Calculated properties

Within CCSD(T)//ωB97X-D3(BJ), the gas-phase dissociation CuCp(CO) → CuCp + CO (remark: not checked against measurements) is found to have a bond dissociation energy at 0 K of 2.10 eV.
the gas-phase dissociation W(CO)5(SMe2) → W(CO)5 + Me2S was studied in r2SCAN-D4//ωB97X-D3(BJ) (remark: not checked against measurements), where its bond dissociation energy at 0 K equals 1.63 eV.
Within PBE0-D3(BJ)//ωB97X-D3(BJ), the gas-phase bond fission of TeCl(NiPr2) yielding Te(NiPr2) + Cl (remark: not checked against measurements) is found to have a bond dissociation energy at 0 K of 2.74 eV.
the gas-phase dissociation SiCl3(NEt2) → SiCl3 + NEt2 was studied in CCSD(T)//ωB97X-D3(BJ) (remark: not checked against measurements), where its bond dissociation energy at 0 K equals 4.26 eV.